DFT results

Compound, Symmetry, System, expt., Theory, Remark, ΔH_f [eV/atom]
TaV2W3, P4/mmm, -, -, hybrid DFT (HSE06), doubtful: it includes the strain energy of another functional's geometry, -0.07
Cu1 Sn4, "P4/nbm, No. 125", -, -, PET-OMat-S (machine-learned potential), -, 0.01
Ni3 P4 Pd1 Ti1 Zr2, "Pm, No. 6", -, -, DFT (r2SCAN), -, -1.02
In2 S3 Se2, "C2/m, No. 12", -, -, MS-PBEl, doubtful: it includes the strain energy of another functional's geometry, -0.19
Ag5 Rh4, "I4/mmm, No. 139", -, -, PET-OMAD-S (machine-learned potential), -, 0.30
Ag2 Cd1 Cu3, "Cmmm, No. 65", -, -, DFT (r2SCAN), -, 0.10
CaY2Ru, P4/mmm, -, -, DFT (LDA), doubtful: it includes the strain energy of another functional's geometry, -0.16
Br6 In1 Rh1, "C2, No. 5", -, -, MACE-MPA-0+D3(BJ) (machine-learned potential), -, -0.94
Sc2Hf2Co3, R-3m, -, -, hybrid DFT (HSE06), doubtful: it includes the strain energy of another functional's geometry, -0.11
Ag1 Ge3 Hg2 Yb3, "Amm2, No. 38", -, -, DFT (r2SCAN), -, -0.58
Ag7 Pd2, "P-31m, No. 162", -, -, hybrid DFT (HSE06), doubtful: it includes the strain energy of another functional's geometry, -0.07
Co2 Fe3 Ni3, "P3m1, No. 156", -, -, hybrid DFT (HSE06), doubtful: the cell isn't fully relaxed, 0.03
Ca1 Mg2 Rh1, "Pnma, No. 62", -, -, DFT (r2SCAN), -, -0.39
ordered Rb2KAs0.25P0.75, "Imm2, No. 44", -, -, DFT-PBEsol, -, -0.22
Ba1 Fe1 Mn1 P2, "I-4m2, No. 119", -, -, DFT (r2SCAN), -, -0.78
ordered ZrPtSi0.25Ge0.75, "Pm, No. 6", -, -, DFT (r2SCAN), -, -1.12
Hf1 Sb4 Ta4, "I4/m, No. 87", -, -, DFT-PBEsol, -, -0.21
Ge2 O6 V1, "C2/c, No. 15", -, -, hybrid DFT (HSE06), doubtful: it includes the strain energy of another functional's geometry, -1.93
Cu2 Ga1 Ru1 Sc4, "R-3m, No. 166", -, -, DFT (r2SCAN), -, -0.51
Cs4 O4 Ru1, "I4/m, No. 87", -, -, MACE-MPA-0 (machine-learned potential), not the ground state, -1.28
ilmenite-type MgGeO3, "R-3, No. 148", -, MgGeO3 (phase not stated): formation enthalpy -1208.3 kJ/mol (298 K), MACE-MPA-0 (machine-learned potential), -, -2.29
Fe1 N2 Sr1, "P2_1/c, No. 14", -, -, DFT (LDA), doubtful: it includes the strain energy of another functional's geometry, -1.08
C2 Fe1 V5, "Pmn2_1, No. 31", -, -, hybrid DFT (HSE06), -, -0.18
Cd1 Cu1 Y1, "P-62m, No. 189", -, -, DFT (r2SCAN), -, -0.34
Ir1 O4 W1, "I4_1md, No. 109", -, -, OFR2, doubtful: it includes the strain energy of another functional's geometry, -1.41
Au2 Cu1 Zn4, "R-3m, No. 166", -, -, r2SCAN+SOC, -, -0.19
Li1 Na1 O6 Te1 Ti1, "R3, No. 146", -, -, DFT (LDA), doubtful: it includes the strain energy of another functional's geometry, -2.29
Au2 Se1 Si1 Sr1 Te3, "P1, No. 1", -, -, PET-OMat-S (machine-learned potential), -, -0.54
Co3 Cr1, "I4/mmm, No. 139", -, -, SevenNet-0 (machine-learned potential), -, -0.01
La4 Sr1 Te5, "I4/mmm, No. 139", -, -, hybrid DFT (HSE06), doubtful: it includes the strain energy of another functional's geometry, -1.83
La4Ni3Pt3Mn2Si8, C2, -, -, DFT (r2SCAN), -, -0.92
In2 S2 Se1, "R-3m, No. 166", "two-dimensional crystal, thickness 1 layer", -, r2SCAN+D3(BJ), -, -0.71